SCAN+rVV10 gives ScIr2Ga (space group Fm-3m) ((110)-plane biaxial strain: +1%) a density of states within about 0.2 eV of the Fermi energy of 0.086 states/eV per atom, a strain-induced change in total energy of 3.475 meV atom⁻¹ and a ⟨σ∥⟩ (tension positive) of 3.920 GPa. r2SCAN predicts that Mg3Rh2PdIn3 (space group P-62m) has a density of states within about 0.2 eV of the Fermi energy of 0.427 states/eV per atom. PBEsol predicts that BaTiMnP2O (space group Pmmm) has a density of states within about 0.2 eV of the Fermi energy of 0.623 states/eV per atom, a spin polarization near the Fermi level of -3.27 %, a shear modulus (VRH average) of 50.95 GPa, a Hill Young's modulus EH of 126.2 GPa, a largest atomic spin magnetic moment of 2.448 Bohr magnetons and a Poisson's ratio from the Hill-averaged bulk and shear moduli of 0.238. LDA predicts that LuY2Cu (space group P4/mmm) has a density of states within about 0.2 eV of the Fermi energy of 1.307 states/eV per atom and a mean Fermi velocity ⟨vF⟩ of 2.839 10⁵ m/s.